{"compound": "amorphous InGaZnO4 of low density (5.53 g/cm³)", "system": "In atom (neighbours O at 2.09, 2.10, 2.13, 2.19 and 2.21 Å; H at 2.23 Å; nearest metal Ga at 2.95 Å; 2.23 Å from the defect) at an O vacancy holding two H (charge +1; as two H on metals; the missing O was bonded to 2 In, 1 Ga and 1 Zn; nearest metals Ga at 1.7 Å, Zn at 2.0 Å, In at 2.6 Å, In at 2.9 Å and Ga at 3.1 Å)", "method": "LAK on r2SCAN geometries", "remark": "a learned potential made the glass; the structure isn't a minimum in HSE06; this form is never the stable one in HSE06", "Ns↑ − Ns↓ in the atom's PAW sphere [electrons]": -0.003, "on-site p spin magnetisation within the PAW radius [electrons]": -0.003, "nd↑ − nd↓ in the atom's PAW sphere [electrons]": 0.003}